Calculated properties

r2SCAN predicts that a neutral V_{O} center in La6In2NO (space group Fm-3m) (40-atom cell) has an electronic DOS in a window of about ±0.4 eV centered on the Fermi energy of 0.614 states/eV per atom.

PBEsol gives a neutral V_{Ge} center (5-fold site) in Sr2Ag4SnGe3 (space group P-4m2) (30-atom cell) an electronic DOS in a window of about ±0.4 eV centered on the Fermi energy of 0.438 states/eV per atom.

MS-PBEl gives a Zn_{Al} center (12-fold site) in ZrRhAl5 (space group P4/mmm) (5% Zn) an electronic DOS in a window of about ±0.4 eV centered on the Fermi energy of 0.280 states/eV per atom.

optB88-vdW predicts that a Ge_{Bi} center in Sc4C2Bi (space group R-3m) (1 in 4) has an electronic DOS in a window of about ±0.4 eV centered on the Fermi energy of 0.585 states/eV per atom.

LDA gives W substituting for Ta (site 2 of 2) in K2BaTa3O9 (space group P-3m1) (1 in 6) an electronic DOS in a window of about ±0.4 eV centered on the Fermi energy of 0.158 states/eV per atom.

r2SCAN gives Ta2NbCo9 (space group R-3m) an electronic DOS in a window of about ±0.4 eV centered on the Fermi energy of 0.871 states/eV per atom, a Hill-averaged shear modulus G_H of 140.8 GPa, a Hill-averaged Young's modulus of 359.7 GPa, an elastic stiffness coefficient c11 of 467.6 GPa, an elastic stiffness coefficient c12 of 180.7 GPa and an elastic stiffness coefficient c13 of 154.4 GPa.

OFR2 gives a neutral Ti_{Mo} center in Ti3MoSi4 (space group Pm) (32-atom cell) an electronic DOS in a window of about ±0.4 eV centered on the Fermi energy of 0.533 states/eV per atom.

PBEsol predicts that Sn substituting for Al (site 1 of 3) in Cu4ZnAl3 (space group Pmma) (1 in 12) has an electronic DOS in a window of about ±0.4 eV centered on the Fermi energy of 0.224 states/eV per atom.

r2SCAN gives Ti4Nb4Mo4Co3Cu (space group P-43m) an electronic DOS in a window of about ±0.4 eV centered on the Fermi energy of 0.741 states/eV per atom.

TASK predicts that a neutral Sr vacancy (8-fold site) in Sr8In2P (space group P-1) (33-atom cell) has an electronic DOS in a window of about ±0.4 eV centered on the Fermi energy of 0.674 states/eV per atom.

r2SCAN gives Hf5S8 (space group R-3m) an electronic DOS in a window of about ±0.4 eV centered on the Fermi energy of 0.305 states/eV per atom.

r²SCAN+rVV10 predicts that a neutral P vacancy (site 3 of 3) in Tc2P3 (space group C2/m) (30-atom cell) has an electronic DOS in a window of about ±0.4 eV centered on the Fermi energy of 0.400 states/eV per atom.

LAK predicts that gamma-Ni31Si12 has an electronic DOS in a window of about ±0.4 eV centered on the Fermi energy of 0.668 states/eV per atom.

HSE06 gives SrGa2Al6 (space group P4/mmm) an electronic DOS in a window of about ±0.4 eV centered on the Fermi energy of 0.354 states/eV per atom.

HSE06 gives a neutral Sn_{Mg} center (next to 1 Ga, 10 Mg and 1 Sn) in Mg14GaSn (space group P-6m2) (32-atom cell) an electronic DOS in a window of about ±0.4 eV centered on the Fermi energy of 0.359 states/eV per atom.

HSE06 predicts that B substituting for C (next to 6 Ti) in HfTiGaC (space group P-3m1) (1 in 8) has an electronic DOS in a window of about ±0.4 eV centered on the Fermi energy of 0.288 states/eV per atom.

HSE12 gives Hf2Zr10AlGaSb4 (space group Imm2) an electronic DOS in a window of about ±0.4 eV centered on the Fermi energy of 0.273 states/eV per atom.

PBEsol gives a neutral V_{Ge} center (site 1 of 3) in SnGe3Si10 (space group R3m) (42-atom cell) an electronic DOS in a window of about ±0.4 eV centered on the Fermi energy of 0.134 states/eV per atom.

r²SCAN+rVV10 gives a neutral Rh_{Co} center in SrRhCoSi2 (space group I-4m2) (25-atom cell) an electronic DOS in a window of about ±0.4 eV centered on the Fermi energy of 0.360 states/eV per atom.

PBEsol predicts that HfPd3Al2 (space group P-3m1) has an electronic DOS in a window of about ±0.4 eV centered on the Fermi energy of 0.465 states/eV per atom, a Hill-averaged shear modulus G_H of 36.33 GPa, a Hill-averaged Young's modulus of 101.7 GPa, an elastic stiffness coefficient c11 of 227.5 GPa, an elastic stiffness coefficient c12 of 138.3 GPa and an elastic stiffness coefficient c13 of 147.2 GPa.

r2SCAN gives an Au_{Cu} center (next to 7 La and 2 Ru) in La4RuCu3 (space group Pmm2) (1 in 12) an electronic DOS in a window of about ±0.4 eV centered on the Fermi energy of 0.790 states/eV per atom.

HSEsol predicts that P substituting for As (4-fold site) in Ca2MgRh4As3 (space group P-4m2) (1 in 12) has an electronic DOS in a window of about ±0.4 eV centered on the Fermi energy of 0.284 states/eV per atom.

HSE06 predicts that a Cd_{Au} center in Au4Ag (space group C2/m) (1 in 24) has an electronic DOS in a window of about ±0.4 eV centered on the Fermi energy of 0.226 states/eV per atom.

HSE06 predicts that a neutral Pd_{Y} center (site 1 of 2) in Y3RhPd2InSn2 (space group Cm) (27-atom cell) has an electronic DOS in a window of about ±0.4 eV centered on the Fermi energy of 0.439 states/eV per atom.